Simulation summary

CH₂CH(a) → C₂H₂(a) + H(a) on the (110) face of CsCl-prototype RuSi terminated by both Ru and Si | RPBE//rev-vdW-DF2 (remark: not checked against measurements) | energy of reaction with all species adsorbed separately: 0.54 eV
reaction Rh(acac)(cod)* + O* → Rh(acac)* + cyclo[CH(O)CH2CH2CHCHCH2CH2CH]* on Rh(111), acac: acetylacetonate, cod: 1,5-cyclooctadiene | RPBE//rev-vdW-DF2 (remark: this method puts whole depositions too far uphill) | energy of reaction with all species adsorbed separately: 1.33 eV
CH₃NH₂(ads) → CH₃(ads) + NH₂(ads) on RhSi(011) with Si termination, MnP structure type, axes b < a < c | rev-vdW-DF2 (remark: not checked against measurements) | energy of reaction with all species adsorbed separately: -0.66 eV
reaction Si2* → 2 Si* on Si-terminated tetragonal MoSi2(112) | r²SCAN+rVV10//rev-vdW-DF2 (remark: not checked against measurements; the surface itself rearranges) | energy of reaction with all species adsorbed separately: 0.08 eV
clean (110) facet of Mo, reaction [CH3S]* + MoCl5 → Cl* + [CH3S]MoCl4 at a full inhibitor layer of methanethiol (bound by MeSH → CH3S* + ½ H2; 7.8 per nm²), 1.54 nm² cell | r²SCAN+rVV10 (remark: not checked against measurements; the separated products may be too high) | reaction energy from the separated reactants to the separated products: -0.41 eV
the reaction cyclo[C(CH2)CHCHCHCH]* + O* → cyclo[C(CH)CHCHCHCH]* + OH* on Ru(0001) | RPBE//rev-vdW-DF2 (remark: not checked against measurements) | energy of reaction with all species adsorbed separately: 0.98 eV
SiO₂ with an amorphous structure, reaction Si-O + H2 → Si-H + H-O of one molecule with one Si-O bond, at one 1.65 Å bond picked for a low transition state, with the attacked Si bonded to 4 O, and the leaving O to 2 Si at an angle of 157° to the bond | r²SCAN+rVV10 (remark: this method missed its lab check on reaction energies; a learned potential made the glass) | energy of the product minus that of the free molecule plus the empty glass: 0.27 eV
Si(100)-(2×1), with one H on each dimer atom, etch step (*Ge)2(*SiH)SiH + F2(g) → (*Ge)2SiHF + *SiHF (F2 breaking the Si-Si dimer bond; Ge in place of two of the site's Si neighbours), 1.18 nm² cell | rev-vdW-DF2//r²SCAN+rVV10 (remark: not checked against measurements) | ΔE from the separated reactants to the product: -7.52 eV | energy of reaction at the most stable site found, referenced to the separated reactants: -7.59 eV
β-Si₃N₄(0001) surface with OH and NH densities of 6.0 and 6.0 nm⁻², respectively, reaction O-H* + Hf(NEtMe)4 → O-Hf(NEtMe)3* + HNEtMe (Hf(NEtMe)4 = tetrakis(ethylmethylamido)hafnium), 1.50 nm² cell | ωB97M-V//r²SCAN+rVV10 (remark: not checked against measurements; the slab has a lower form) | reaction energy to the adsorbed products, relative to the separated reactants: -1.98 eV | reaction energy from the separated reactants to the separated products: -1.71 eV | desorption energy of the gaseous by-product: 0.27 eV
amorphous Ta₂O₅ with 4.7 OH per 100 Å² of surface, reaction O-H* + Hf(NMe2)4 → O-Hf(NMe2)3* + HNMe2 (Hf(NMe2)4 = tetrakis(dimethylamido)hafnium) at a full inhibitor layer of butanethiol (bound by BuSH + OH* → C4H9S* + H2O; 3.1 per nm²), less one molecule per cell,, 1.27 nm² cell | ωB97M-V//r²SCAN+rVV10 (remark: not checked against measurements; one patch of a glass that a learned potential made; other bonds change too; the slab has a lower form) | reaction energy to the adsorbed products, relative to the separated reactants: -3.89 eV | reaction energy from the separated reactants to the separated products: -1.81 eV
C₂H₅* dissociation into CH₃* and CH₂* on the Ni/Si-terminated NiSi(111) surface | RPBE//rev-vdW-DF2 (remark: not checked against measurements) | energy of reaction with all species adsorbed separately: -0.21 eV
a-SiC:H with 42 at.% H (modeled as Si₄₀C₄₄H₆₀), reaction Si-Si + HCl → Si-Cl + H-Si of one molecule with one Si-Si bond, lowest found in a search over such bonds | rev-vdW-DF2 on r²SCAN+rVV10 geometries (remark: the same calculation in r2SCAN+rVV10 missed its lab check on reaction energies; the glass is a bond-switching model) | energy of the product minus that of the free molecule plus the empty glass: -0.72 eV
clean (111) facet of Cu, reaction RuO4 → RuO3* + O* at a full inhibitor layer of butylphosphonic acid (bound by BuPO3H2 → PC4H10O3* + ½ H2; 5.4 per nm²), 1.48 nm² cell | optB88-vdW//r²SCAN+rVV10 (remark: not checked against measurements; the inhibitors move aside, over an unknown barrier) | reaction energy to the adsorbed products, relative to the separated reactants: 1.44 eV
the reaction CH2N* → HCN* + H* on Al-terminated Al3Ti(110) | optB88-vdW//rev-vdW-DF2 (remark: not checked against measurements) | energy of reaction with all species adsorbed separately: 0.61 eV
the reaction (CH3)3CNH2* → CH3C(CH3)CH3* + NH2* on N-terminated ε-TaN(10-11) | r²SCAN+rVV10//rev-vdW-DF2 (remark: not checked against measurements) | energy of reaction with all species adsorbed separately: -1.14 eV
clean (110) facet of W, reaction Hf(OiPr)4 → C12H27HfO4* + H* (by C-H scission; Hf(OiPr)4 = tetraisopropoxohafnium) at a full inhibitor layer of butanethiol (bound by BuSH → C4H9* + S* + ½ H2; 2.7 per nm²), 1.48 nm² cell | rev-vdW-DF2//r²SCAN+rVV10 (remark: not checked against measurements) | reaction energy to the adsorbed products, relative to the separated reactants: -0.65 eV